DFT results

ZrTi5Zn4 (P4/mmm) by DFT (r2SCAN) → E_form -0.16 eV per atom
RbIn4 (I4/mmm) by DFT (r2SCAN) → E_form -0.24 eV per atom
Sr2Pd2GaAl (Ibam) by DFT (r2SCAN) → E_form -0.64 eV per atom
MnCu2Au6 (C2/m) by DFT (r2SCAN) → E_form -0.10 eV per atom